{"formula": "Pd₃Au-coated platinum (111) at 250 °C under a strain of +2%", "xc": "VASP (RPBE)", "minimum site-exchange energy with the second layer [eV]": 0.06, "CO adsorption energy E_ads [eV]": -1.44, "M-CO stretch of top-site CO [cm^-1]": 440, "C–O stretching mode of atop-bound CO [cm^-1]": 2066}
{"formula": "Os(0001) surface at a temperature of 25 °C and a pressure of 100 Pa", "xc": "RPBE", "minimum site-exchange energy with the second layer [eV]": 0.00, "energy barrier for the OH + H reaction [eV]": 0.80}
{"formula": "−1% strained Pt/Co/Ru(0001) surface at a temperature of 400 °C and a pressure of 10000 Pa", "xc": "RPBE", "minimum site-exchange energy with the second layer [eV]": 0.42, "energy barrier for O + H [eV]": 0.50, "energy barrier for the OH + H reaction [eV]": 0.13}
{"formula": "Pt₃Sn-coated ruthenium (0001) at 200 °C under a strain of −1%", "xc": "VASP (RPBE)", "minimum site-exchange energy with the second layer [eV]": 1.08, "M-CO stretch of top-site CO [cm^-1]": 482, "C–O stretching mode of atop-bound CO [cm^-1]": 2067, "desorption T [K]": 115, "degree of surface coverage by CO [ML]": 0.00}
{"formula": "Pt/Ru(0001) at −2% strain, 250 °C, 10000 Pa", "xc": "VASP (RPBE)", "minimum site-exchange energy with the second layer [eV]": 0.44, "energy barrier for O + H [eV]": 0.95, "energy barrier for the OH + H reaction [eV]": 0.55, "log10 t_clean (t_clean in seconds)": -2.39}
{"formula": "platinum (111) surface with its second atomic layer replaced by palladium", "xc": "VASP (RPBE)", "minimum site-exchange energy with the second layer [eV]": 0.03, "overpotential for O₂ reduction [V]": 0.603, "HER overpotential [V]": 0.17, "dissolution potential U_diss [V]": 1.19}
{"formula": "Pt(111) surface under +2% strain at 110 °C and 10000 Pa", "xc": "VASP (RPBE)", "minimum site-exchange energy with the second layer [eV]": 0.00, "energy barrier for the OH + H reaction [eV]": 0.73, "log10 t_clean (t_clean in seconds)": 2.92}